Crystal; Symmetry; System; Functional; Remark; Local magnetic moment of the Co defect atom, positive when parallel to the cell's total moment [μB]
RuAl; Pm-3m; Co on Ru's site; DFT-PBEsol; it's magnetic in only some functionals; 0.00
Al3Zr; I4/mmm, #139; point defect Co_{Al}, D0_23-ordered, aluminum site at Wyckoff 4e; RPBE; -; 1.40